DFT results

According to r²SCAN+D3(BJ), a phosphorus-for-selenium substitution (site 1 of 7) in trigonal Pt4SSe7 (P3m1) (1 in 21) has a density of states within about 0.4 eV of the Fermi level of 0.173 states/eV per atom.
At the r2SCAN meta-GGA level, tetragonal ZrMg3 (P4/mmm) shows a lattice constant a of 3.183 Å and a lattice constant c of 8.770 Å.
According to r²SCAN+D3(BJ), trigonal Pt2SnTiSe8 (P3m1) has a lattice constant a of 3.712 Å and a lattice constant c of 22.78 Å.
According to PBEsol+DMFT, rhombohedral MnPbAg2Cl6 (R-3) has a largest lasting moment of a d shell in the paramagnet of 4.871 μB and a largest instantaneous moment of a d shell of 4.884 μB.